crystal & space group & system & functional & remark & result \\
\hline
TaPtSSe3 & P3m1 & substitutional Cl on the Se site (Cl_{Se}) (site 3 of 3), on 1 of 12 sublattice sites & rVV10 & - & density of states within about 0.4 eV of the Fermi energy 0.466 states/eV per atom \\
Sr2CuO3 & Immm & substitutional Ir on the Sr site (Ir_{Sr}), on 1 of 10 sublattice sites & hybrid DFT (HSE06) & - & density of states within about 0.4 eV of the Fermi energy 0.130 states/eV per atom \\
InGa3AsBi3 & Pmm2 & - & DFT (PBEsol) & - & density of states within about 0.4 eV of the Fermi energy 0.137 states/eV per atom \\
TiTaAl2 & P4/mmm & substitutional Ga on the Al site (Ga_{Al}), on 1 of 16 sublattice sites & r2SCAN+SOC & - & density of states within about 0.4 eV of the Fermi energy 0.554 states/eV per atom \\
Ti3Pt5 & P4/mmm & neutral vacant Pt site (Vac_{Pt}) (next to 2 Pt and 8 Ti), cell size N_atoms = 32 & DFT (PBEsol) & - & density of states within about 0.4 eV of the Fermi energy 0.566 states/eV per atom \\
ZrRu6P4 & P-6m2 & neutral P-on-Ru antisite defect (P_{Ru}) (4-fold site), cell size N_atoms = 33 & hybrid DFT (HSE06) & - & density of states within about 0.4 eV of the Fermi energy 0.243 states/eV per atom \\
CdO & Fm-3m & - & WC & doubtful: the average over energy may be far from the value at the Fermi level itself, and can even change the other way & density of states within about 0.4 eV of the Fermi energy 0.291 states/eV per atom \\
RbWBr6 & R-3m & - & DFT (r2SCAN) & doubtful: a missing or small moment may come from starting with too little spin, or none & density of states within about 0.4 eV of the Fermi energy 0.865 states/eV per atom \\
GdCo4B & P6/mmm & neutral vacant Gd site (Vac_{Gd}) (20-fold site), cell size N_atoms = 36 & DFT (r2SCAN) & - & density of states within about 0.4 eV of the Fermi energy 0.771 states/eV per atom; degree of spin polarisation around E_F -52.00 %; total magnetization of the cell 64.04 μ_B; largest local spin magnetic moment μ_spin 6.824 μ_B \\
Sc4RuCu2Ga & R-3m & substitutional Sn on the Ga site (Sn_{Ga}), on 1 of 4 sublattice sites & r2SCAN+SOC & - & density of states within about 0.4 eV of the Fermi energy 0.566 states/eV per atom \\
Sr2AgCu3P4 & P-4m2 & neutral Cu-on-P antisite defect (Cu_{P}) (site 1 of 3), cell size N_atoms = 30 & r2SCAN+SOC & - & density of states within about 0.4 eV of the Fermi energy 0.307 states/eV per atom \\
θ-Al2Cu & I4/mcm & Ni substituting for Al, 25% Ni & DFT (r2SCAN) & - & density of states within about 0.4 eV of the Fermi energy 0.389 states/eV per atom \\
TiAg2Al9 & P4/mmm & neutral vacant Al site (Vac_{Al}) (site 1 of 4), cell size N_atoms = 48 & OFR2 & - & density of states within about 0.4 eV of the Fermi energy 0.399 states/eV per atom \\
WGe2 & I4/mmm & substitutional In on the Ge site (In_{Ge}), on 1 of 18 sublattice sites & r2SCAN+SOC & - & density of states within about 0.4 eV of the Fermi energy 0.253 states/eV per atom \\
In3GaS4Te2 & Cm & substitutional Cl on the S site (Cl_{S}) (site 4 of 4), on 1 of 12 sublattice sites & DFT (r2SCAN) & - & density of states within about 0.4 eV of the Fermi energy 0.102 states/eV per atom \\
Pt2CuAl2 & P4/mbm & substitutional Fe on the Pt site (Fe_{Pt}), on 1 of 12 sublattice sites & r2SCAN+rVV10 & - & density of states within about 0.4 eV of the Fermi energy 0.256 states/eV per atom \\
TaW2MoP4 & P3m1 & - & DFT (PBEsol) & - & density of states within about 0.4 eV of the Fermi energy 0.404 states/eV per atom \\
Hf2TaSe4Te2 & P3m1 & substitutional S on the Te site (S_{Te}) (next to 3 Hf), on 1 of 8 sublattice sites & MS1 & - & density of states within about 0.4 eV of the Fermi energy 0.302 states/eV per atom \\
CuZnAs & F-43m & substitutional Cd on the Zn site (Cd_{Zn}), on 1 of 8 sublattice sites & MS-B86bl & - & density of states within about 0.4 eV of the Fermi energy 0.243 states/eV per atom \\
SrCu7O12 & Im-3 & C substituting for O, 1 in 24 & hybrid DFT (HSE06) & doubtful: the cells may differ in a second way, such as a distortion that only some of them made, so their differences needn't come from the stated change & density of states within about 0.4 eV of the Fermi energy 0.146 states/eV per atom \\
V6RhSi & Pm-3 & substitutional As on the Si site (As_{Si}), on 1 of 4 sublattice sites & MS0 & - & density of states within about 0.4 eV of the Fermi energy 1.036 states/eV per atom \\
YGa5Al & P4/mmm & Ca substituting for Y, 16.7% Ca & DFT (r2SCAN) & doubtful: the k-mesh, or the interpolation on it, may be too coarse & density of states within about 0.4 eV of the Fermi energy 0.324 states/eV per atom \\
Ti8CO4 & P-4m2 & neutral vacant Ti site (Vac_{Ti}) (next to 3 O), cell size N_atoms = 26 & MS-PBEl & - & density of states within about 0.4 eV of the Fermi energy 0.603 states/eV per atom \\
W3Mo3Cr2N8 & P3m1 & substitutional Sb on the Mo site (Sb_{Mo}) (site 3 of 3), with 11.1% antimony & DFT (PBEsol) & doubtful: the cells may be in different spin or electronic states, so their differences needn't come from the stated change & density of states within about 0.4 eV of the Fermi energy 0.433 states/eV per atom; total magnetization of the cell 0.055 μ_B; largest local spin magnetic moment μ_spin 1.238 μ_B \\
CaMg3Al8 & P3m1 & - & PBEsol+D3(BJ) & - & density of states within about 0.4 eV of the Fermi energy 0.435 states/eV per atom \\
ScFe4Si2 & P4_2/mnm & - & hybrid DFT (HSE06) & - & density of states within about 0.4 eV of the Fermi energy 0.395 states/eV per atom; degree of spin polarisation around E_F -18.73 %; largest local spin magnetic moment μ_spin 2.732 μ_B \\
Co2AuSn & Pmmm & In substituting for Au, under +1% of biaxial strain in the (100) plane ({110} on the underlying tetragonal axes), 12.5% In & DFT (PBEsol) & - & density of states within about 0.4 eV of the Fermi energy 1.068 states/eV per atom; degree of spin polarisation around E_F -38.46 %; total magnetization of the cell 7.675 μ_B; largest local spin magnetic moment μ_spin 0.562 μ_B \\
SrRh4P3 & P4/mmm & neutral Rh vacancy, 32-atom cell & r2SCAN+SOC & - & density of states within about 0.4 eV of the Fermi energy 0.404 states/eV per atom \\
Nb3AsTe3 & P6_3/m & substitutional Sn on the As site (Sn_{As}), on 1 of 6 sublattice sites & DFT (r2SCAN) & - & density of states within about 0.4 eV of the Fermi energy 0.421 states/eV per atom \\
La2MnAuN & P4/mmm & substitutional Co on the Mn site (Co_{Mn}), with 25% cobalt & DFT (r2SCAN) & doubtful & density of states within about 0.4 eV of the Fermi energy 0.666 states/eV per atom; degree of spin polarisation around E_F -1.94 %; total magnetization of the cell 8.055 μ_B; largest local spin magnetic moment μ_spin 3.321 μ_B \\
FeCo2 & P4/mmm & - & r2SCAN+rVV10 & - & density of states within about 0.4 eV of the Fermi energy 0.647 states/eV per atom; degree of spin polarisation around E_F -58.90 %; largest local spin magnetic moment μ_spin 3.021 μ_B \\
MoCo2Ni & Fmmm & - & mBEEF & - & density of states within about 0.4 eV of the Fermi energy 1.031 states/eV per atom \\